Calculated properties

Q: What does r²SCAN give for O4ScY7 [C2]?
A: The average nearest-neighbor distance around Sc (CN = 3) is 2.266 Å and the average nearest-neighbor distance around Y (CN = 3) is 2.416 Å.

Q: What does r²SCAN give for N2ScY2 [Cm]?
A: The average nearest-neighbor distance around Sc (CN = 3) is 2.285 Å and the average nearest-neighbor distance around Y (CN = 3) is 2.368 Å.

Task: estimate the r²SCAN result for N4ScY5 [C2/m].
Answer: average nearest-neighbor distance around Sc (CN = 3) 2.396 Å and average nearest-neighbor distance around Y (CN = 3) 2.377 Å